{"formula": "V2Co3", "sg": "Immm", "case": "P = 12 GPa", "xc": "HSE06", "remark": "doubtful: it relaxed to a cell whose proportions differ from the given one's by over 8%", "density of electronic states g(E) within roughly 0.2 eV on either side of the Fermi level [states/eV per atom]": 0.540}
{"formula": "Ti6GaSn2", "sg": "P-62m", "xc": "r2SCAN", "density of electronic states g(E) within roughly 0.2 eV on either side of the Fermi level [states/eV per atom]": 0.773}